Calculated properties

crystal & system & theory & length of the shortest silicon–oxygen bond [Å] & maximum bond distance r_max(Si–O) [Å] \\
\hline
α-cristobalite SiO2(101) with 4.9 Si-H per nm² & surface Si atom (bonded to 4 O; 1.5 Å below the surface's top heavy atom; one of 4 alike) & r2SCAN+rVV10 & 1.61 & 1.62 \\